{"compound": "wurtzite Al0.67Sc0.33N(0001) thin-film capacitor with its top and bottom W(110) electrodes shorted together", "system": "8 cation planes thick, ordered alloy with zigzag chains of the rarer cation, bcc W strained to fit the film, abrupt single-domain model, with 1 N added for each outermost cation at its top interface, at the top electrode", "method": "r2SCAN+rVV10", "remark": "this method missed its lab check; an electrode reconstructed; includes any change in the interface's bonding", "ferroelectric modulation of the electron barrier height (polarisation away from minus towards the electrode) [eV]": 0.47, "effective screening length of the electrodes [Å]": 0.020}
{"compound": "Nb4N3", "space_group": "I4/mmm, no. 139", "system": "hafnium diffusion by exchange with a vacancy, at a Nb lattice site with a paired Nb vacancy, rich limits bounded by the pure elements or by spontaneously forming vacancies, no competing compounds included", "method": "DFT-r2SCAN", "remark": "this method missed its lab check; diffusion in real samples may be far faster", "activation energy of diffusion with equilibrium vacancies, Nb-rich [eV]": 5.59, "activation energy of diffusion with equilibrium vacancies, N-rich [eV]": 3.96}
{"compound": "V_As near the interface of coherently strained In0.5Al0.5As on In0.5Ga0.5As(001)", "system": "8.1 Å into the In0.5Al0.5As from interface 2, at a site bonded to 2 Al + 2 In, Fermi level at the VBM of In0.5Ga0.5As, against grey As", "method": "DFT-r2SCAN", "remark": "one site in one model; the defect moves or rebonds away from this site; not converged with the cell's size; not checked against measurements", "ΔEf, charge state -3 [eV]": 5.76}
{"compound": "ferroelectric orthorhombic HfO2", "system": "tantalum–lanthanum complex (Ta_Hf–La_Hf), charge +1, spin 1/2, about C1 symmetry, nucleus: O with 3 Hf at 2.03 to 2.15 Å, 4.54 Å from the atom with the most spin", "method": "DFT-HSE06", "remark": "a lower, rearranged state exists; the electron may be partly the host's own", "PAW-sphere p spin population of the atom [electrons]": 0.018}
{"compound": "Hf0.5Zr0.5O2:Ti (Pca2₁, Ti on 12.5% of cation sites)", "system": "(111) film, +2% biaxial strain, one Hf14Zr14Ti4O64 SQS", "method": "DFT-PBEsol", "remark": "not checked against measurements", "a-axis lattice parameter [Å]": 5.301, "unit-cell parameter b [Å]": 5.022, "c-axis lattice parameter [Å]": 5.060}
{"compound": "slab of Si0.5Ge0.5(100)-(2×1) with one H at each end of every surface dimer", "system": "one impact of a neutral 25 eV Ar atom, 0° incidence, line of flight 0.67 Å from H located 1.4 Å above the top and 1.18 Å from Ge located at the top, surface temperature 0 K, at the frame of greatest force on the projectile", "method": "r2SCAN molecular dynamics", "remark": "one trajectory, not a mean", "force acting on the projectile [eV/Å]": 11.7, "projectile–nearest Ge distance [Å]": 1.92, "instantaneous penetration depth of the projectile from the topmost host atom (negative above it) [Å]": -0.77, "kinetic energy of the projectile [eV]": 12.74}
{"compound": "rutile-structured TiO2 with Ti-site co-substitution of 2 In and 1 Mo per 16-f.u. supercell", "system": "stress-free P1 structure, lowest-energy arrangement identified", "method": "HSE06 on r2SCAN+rVV10 geometries", "remark": "not checked against measurements; the rutile cell can't hold a distortion that may lower it", "computed bandgap [eV]": 3.1}
{"compound": "reaction MoCp(CO)2(NO)* + O* → Mo(CO)2(NO)* + cyclo[CH(O)CHCHCHCH]* on Mo(321) precovered with 10.8 O per nm²", "system": "1.67 nm² surface supercell", "method": "harmonic transition-state theory on r2SCAN+rVV10//rev-vdW-DF2", "remark": "the same calculation in rev-vdW-DF2 missed its lab check on clean surfaces' barriers; the surface itself rearranges; the layer rearranges into a higher form than its reference, and a lower one may exist; only an estimate, as no saddle converged; may be too fast, as any rise to the separated fragments isn't counted", "log10 of the site-normalized forward rate constant in s⁻¹ at unit coverages, 200 °C": -49.2, "log10 of the site-normalized forward rate constant in s⁻¹ at unit coverages, 300 °C": -38.2, "log10 of the site-normalized forward rate constant in s⁻¹ at unit coverages, 400 °C": -30.5}
{"compound": "SiH* on Ir(100)", "method": "RPBE//rev-vdW-DF2", "remark": "the same calculation in rev-vdW-DF2 missed its lab check", "E_f (vs. SiH4(g), H2(g)) [eV]": -2.58}
{"compound": "a free-standing (101) film of 6 cation layers cut from tetragonal (P42/nmc) Hf0.5Zr0.5O2", "system": "indexed on a 3.6 × 3.6 × 5.2 Å cell, Hf and Zr in alternate planes, bare, doped with 2 Dy for Hf and 1 O vacancy per 45 Å² cell, dopants in the middle layers", "method": "r2SCAN+rVV10", "remark": "not checked against measurements; the doped film is only metastable", "mean CN_eff(Dy)": 7.25, "⟨d_bond⟩ of Dy [Å]": 2.311, "average Bader charge of Dy [e]": 2.13, "minimum distance between dysprosium atoms [Å]": 3.54, "shortest Dy–V_O distance [Å]": 4.09, "avg. bond-vector change (far from dopants) [Å]": 0.13}
{"compound": "product adduct V(N(CH3)2)Cl3···Al(N(CH3)2)2Cl of the gas-phase ligand exchange between VCl4 and Al(N(CH3)2)3", "system": "multiplicity: doublet", "method": "ωB97M-V//ωB97X-D3(BJ)", "remark": "not checked against measurements", "enthalpy relative to the separated reactants at 298 K [kJ/mol]": -254.9}
{"compound": "wurtzite AlN", "space_group": "P6_3mc, no. 186", "system": "hafnium replacing aluminum (Hf_Al), charge -1, spin 1, about Cs symmetry, nucleus: Al with 4 N at 1.90 to 1.94 Å, 2.9 Å from the atom with the most spin, mean of 2 alike", "method": "r2SCAN on HSE06 geometries", "remark": "the ground state is unsure", "quadrupole coupling constant CQ(²⁷Al) [MHz]": -3.42, "Voronoi atomic spin population ρ [electrons]": 0.153}
{"compound": "Cu (fcc) sigma-7 (321)[-111] symmetric tilt grain boundary with In solute", "system": "solute swapped for a Cu atom 1.8 Å from the plane of the boundary, one per 0.96 nm² of boundary area", "method": "DFT-r2SCAN", "remark": "this method missed its lab check", "energy of the segregated solute minus that of the solute on a substitutional site in bulk Cu [eV]": -0.45}
{"compound": "Al(CH3CH(CH2)CH3)3 adsorbed on Al/Ni-terminated NiAl(110) precovered with 1.8 dmap per nm²", "system": "1.64 nm² cell, dmap: 1-dimethylamino-2-propoxide", "method": "RPBE//rev-vdW-DF2", "remark": "the same calculation in rev-vdW-DF2 missed its lab check on clean surfaces; an adsorbed state may be short-lived; the clean surface was searched harder than the layer; it binds differently on the clean surface", "change in adsorption energy relative to the clean surface (positive = weaker binding) [eV]": -0.03}
{"compound": "rutile GeO2", "space_group": "P42/mnm", "system": "As on Ge's site next to Si on Ge's site, charge +1, atom: As with 6 O at 1.83 to 1.86 Å, part of the defect", "method": "r2SCAN ΔSCF", "remark": "such values missed their lab check", "As 3d core-level shift with respect to As_Ge in the +1 charge state [eV]": -0.03, "initial-state component of the As 3d XPS chemical shift, referenced to arsenic substituting for germanium in the +1 charge state [eV]": -0.03, "core-hole screening contribution to the As 3d binding-energy shift with respect to substitutional As_Ge with charge +1 [eV]": 0.00}
{"compound": "amorphous InGaZnO4 (cooled at 3 K/ps)", "system": "O atom (neighbours Zn at 1.86 Å (which has 4 O), Ga at 1.88 Å (4 O), Ga at 2.00 Å (5 O); 3.58 Å from the defect) at an O vacancy with one H 2.3 Å away (charge -1; as H on metal; the missing O was bonded to 2 In and 1 Ga; the metals nearest to the vacant site are Ga at 1.4 Å, In at 1.8 Å, In at 2.2 Å, Ga at 3.3 Å and Zn at 3.5 Å)", "method": "DFT-r2SCAN", "remark": "such values missed their lab check; a learned potential made the glass; metals trap two of the electrons, and in HSE06 such forms are almost never as stable as charge +1", "¹⁷O quadrupole coupling constant (C_Q) [MHz]": 3.15, "electric-field-gradient (EFG) asymmetry η": 0.28}
{"compound": "amorphous In-Ga oxide (In:Ga = 2:1)", "system": "In atom (with a share of the trapped electrons; neighbours O at 2.13, 2.16, 2.19, 2.35 and 2.37 Å; nearest metal In at 3.14 Å; 1.92 Å from the defect) at an O vacancy (charge 0; the missing O was bonded to 4 In; nearest metals In at 1.7 Å, In at 1.9 Å, In at 2.3 Å, In at 2.4 Å and Ga at 3.5 Å)", "method": "HSE06 on r2SCAN geometries", "remark": "such values missed their lab check, which had only other elements; a learned potential made the glass; it may ionize in a larger cell", "¹¹⁵In quadrupolar coupling constant C_Q [MHz]": 234, "electric-field-gradient (EFG) asymmetry η": 0.57}
{"compound": "α-cristobalite SiO2(101) with 4.9 single silanols per nm²", "system": "band of the torsion of OH bonded to Si (mixed with the Si-O stretch of OH bonded to Hf and Si; bend of OH bonded to Hf; one mode per cell) at the reacting site before the step O-HfCl2(OH)* + H2O → O-HfCl(OH)2* + HCl (earlier: HfCl4 binds at O-H and loses Cl as HCl, then H2O replaces the grafted group's Cl with OH, releasing HCl), 1.6 nm² cell", "method": "rev-vdW-DF2", "remark": "not checked against measurements", "absolute IR intensity A per cell (E-field perpendicular to the surface) [km/mol]": 20}
{"compound": "amorphous mixed oxide of indium, gallium and zinc in the atomic proportions 5:1:3", "system": "O atom (neighbours Zn at 1.93 Å (which has 4 O), Zn at 1.98 Å (4 O), Zn at 2.00 Å (4 O), In at 2.35 Å (5 O); 3.05 Å from the defect) at an O vacancy holding one H (charge +1; as H on metal; the missing O was bonded to 3 In and 1 Zn; nearest metals Zn at 1.9 Å, In at 2.1 Å, In at 2.2 Å, In at 2.8 Å and Zn at 3.0 Å)", "method": "DFT-r2SCAN", "remark": "not checked against measurements; a learned potential made the glass; without the cell's charged background, about 0.2 eV higher per unit of positive charge; with the core hole its sign may differ", "O 1s binding energy shift in the initial-state approximation, relative to the O mean in the pristine film [eV]": -0.24, "O 1s BE shift (initial state only, same atom, defective minus pristine) [eV]": 0.32}
{"compound": "elementary step SiH3Cl* → SiH3* + Cl* on CoSi(100) (Co/Si termination, Si precoverage 13.7 nm⁻²)", "system": "1.17 nm² surface supercell", "method": "optB88-vdW//rev-vdW-DF2", "remark": "the same calculation in rev-vdW-DF2 missed its lab check on clean surfaces' barriers", "transition-state energy relative to the adsorbed reactant [eV]": 0.67, "reverse reaction barrier with respect to separately adsorbed products [eV]": 1.80, "ETS relative to the gas-phase reactant [eV]": 0.23}
{"compound": "unpassivated β-Si3N4(0001)", "system": "reaction SiCl3* → SiCl2* + Cl* (further dissociation; following Si2Cl6 → SiCl3* + SiCl3*; the grafted Si is bonded to one N of the surface; SiCl3 = trichlorosilyl), surface cell area 1.50 nm²", "method": "r2SCAN+rVV10", "remark": "not checked against measurements; the starting surface has a lower form", "reaction energy to the product at the most stable site found [eV]": -0.67}
{"compound": "CaF2", "space_group": "Fm-3m, no. 225", "system": "copper interstitial migration, path: the lowest for long-range travel, charge +2", "method": "DFT-HSE06", "remark": "a rival form or path lies close; the supercell may bias an open shell's anisotropy; not checked against measurements", "lowest slope of migration energy vs. tensile biaxial strain in the (001) plane among hop orientations [meV/%]": -132, "dE_m/dε for in-plane biaxial strain, (001) plane (ε > 0 in tension, max. over orientations) [meV/%]": -26, "lowest (signed) strain coefficient of the migration energy among orientations, under uniaxial tension along [110] [meV/%]": -60, "(∂Em/∂ε)_max over orientations, uniaxial stress along [110], tension positive [meV/%]": 30}
{"compound": "amorphous In-Ga oxide (In:Ga = 1:1)", "system": "12 O atoms (those within 4 Å of the defect) at an O vacancy (charge +2; the missing O was bonded to 1 In and 3 Ga; nearest metals Ga at 2.2 Å, Ga at 2.3 Å, Ga at 2.3 Å, In at 2.7 Å and Ga at 3.0 Å)", "method": "DFT-r2SCAN", "remark": "not checked against measurements; a learned potential made the glass; without the cell's charged background, about 0.2 eV higher per unit of positive charge", "average initial-state O 1s core-level binding energy shift relative to the same atoms in the defect-free structure [eV]": 0.46}
{"compound": "the aqueous cleavage of the Si-O bond of SiF3-OB(OH)2 (a cluster model of borosilicate glass) by acid hydrolysis with H3O⁺", "system": "3 further explicit waters, etchant at 1 mol/L, associative path", "method": "PBE0-D3(BJ)/SMD//B3LYP-D4", "remark": "this method missed its lab check; probably too high, as the hydronium must stay beside the bond", "free energy of activation ΔG_act (25 °C, max. rise from reactants or any prior minimum) [kJ/mol]": 59.8, "decadic logarithm of the Eyring–Polanyi rate per bond in s⁻¹ at 25 °C with etchant at 1 mol dm⁻³": 2.3}